DFT results

[r2SCAN] yttrium nickel gallium silicide (Y2Ni4GaSi3) (space group #115): states at the Fermi level per eV per atom of its element (Y 4d) = 0.65, states at the Fermi level per eV per atom of its element (Ni 3d) = 0.57, states at the Fermi level per eV per atom of its element (Ga 4s) = 0.031, states at the Fermi level per eV per atom of its element (Ga 4p) = 0.35, states at the Fermi level per eV per atom of its element (Si 3p) = 0.36
[r2SCAN] Zr3Rh2Zn (space group P4/mmm): states at the Fermi level per eV per atom of its element (Zr 4d) = 0.84, states at the Fermi level per eV per atom of its element (Rh 4d) = 0.56, states at the Fermi level per eV per atom of its element (Zn 3d) = 0.012
[r2SCAN] lithium europium oxide (Li2Eu5O8) (space group #12): states at the Fermi level per eV per atom of its element (Eu 5d) = 0.043, states at the Fermi level per eV per atom of its element (Eu 4f) = 2.58, states at the Fermi level per eV per atom of its element (O 2p) = 0.15
[r2SCAN] intermetallic VMnFeCo (space group #216): states at the Fermi level per eV per atom of its element (V 3d) = 0.29, states at the Fermi level per eV per atom of its element (Mn 3d) = 0.20, states at the Fermi level per eV per atom of its element (Fe 3d) = 0.12, states at the Fermi level per eV per atom of its element (Co 3d) = 0.15
[r2SCAN] ZrAsH (space group #187): states at the Fermi level per eV per atom of its element (Zr 4d) = 0.007, states at the Fermi level per eV per atom of its element (As 4s) = 0.00, states at the Fermi level per eV per atom of its element (As 4p) = 0.00, states at the Fermi level per eV per atom of its element (H 1s) = 0.00
[r2SCAN] intermetallic Ca2Mg3Cu4 (space group #12): states at the Fermi level per eV per atom of its element (Ca 3d) = 0.47, states at the Fermi level per eV per atom of its element (Cu 3d) = 0.057
[r2SCAN] intermetallic Ti5RhGa2 (space group #139): states at the Fermi level per eV per atom of its element (Ti 3d) = 0.80, states at the Fermi level per eV per atom of its element (Rh 4d) = 0.37, states at the Fermi level per eV per atom of its element (Ga 4s) = 0.011, states at the Fermi level per eV per atom of its element (Ga 4p) = 0.20
[r2SCAN] intermetallic Nb12WAl3 (space group #47): states at the Fermi level per eV per atom of its element (Nb 4d) = 1.04, states at the Fermi level per eV per atom of its element (W 5d) = 0.50, states at the Fermi level per eV per atom of its element (Al 3p) = 0.28
[r2SCAN] intermetallic FeRhIrZn (space group #216): states at the Fermi level per eV per atom of its element (Fe 3d) = 0.16, states at the Fermi level per eV per atom of its element (Rh 4d) = 0.42, states at the Fermi level per eV per atom of its element (Ir 5d) = 0.48, states at the Fermi level per eV per atom of its element (Zn 3d) = 0.014
[r2SCAN] intermetallic Zr2RhGa8 (space group #123): states at the Fermi level per eV per atom of its element (Zr 4d) = 0.53, states at the Fermi level per eV per atom of its element (Rh 4d) = 0.30, states at the Fermi level per eV per atom of its element (Ga 4s) = 0.078, states at the Fermi level per eV per atom of its element (Ga 4p) = 0.20
[r2SCAN+rVV10] rubidium cobalt chromium telluride (RbCoCrTe3) (space group #11): states at the Fermi level per eV per atom of its element (Co 3d) = 0.78, states at the Fermi level per eV per atom of its element (Cr 3d) = 0.074, states at the Fermi level per eV per atom of its element (Te 5s) = 0.003, states at the Fermi level per eV per atom of its element (Te 5p) = 0.24
[r2SCAN] intermetallic SrCa5Ga6 (space group #65): states at the Fermi level per eV per atom of its element (Sr 4d) = 0.35, states at the Fermi level per eV per atom of its element (Ca 3d) = 0.28, states at the Fermi level per eV per atom of its element (Ga 4s) = 0.045, states at the Fermi level per eV per atom of its element (Ga 4p) = 0.46